Calculated properties

gas-phase protolysis Co(tmeda)Cl2 + HI → Co(tmeda)ClI + HCl, tmeda: tetramethylethylenediamine by PBE0-D3(BJ)//ωB97X-D3(BJ) (remark: the same calculation in ωB97M-V missed its lab check on transition metals' reaction enthalpies) → Δ_rH(298 K) -18.1 kJ mol⁻¹
gas-phase reaction AsH2(NEt2) → AsH2(NHEt) + C2H4 by PBE0-D3(BJ) (remark: not checked against measurements) → ΔH_rxn at 298 K 85.6 kJ mol⁻¹, ΔS of reaction at T = 298 K and p = 1 bar 165 J/(mol K)
the gas-phase reaction AlCl2(OtBu) → AlCl2(OH) + Me2C=CH2 by r2SCAN-D4//PBE0-D3(BJ) (remark: not checked against measurements) → ΔH_rxn at 298 K 63.0 kJ mol⁻¹
gas-phase oxidative addition Rh(MeCp) + NH3 → RhH(MeCp)(NH2) by r2SCAN-D4//ωB97X-D3(BJ) (remark: the same calculation in ωB97M-V missed its lab check on transition metals' reaction enthalpies) → Δ_rH(298 K) -173.4 kJ mol⁻¹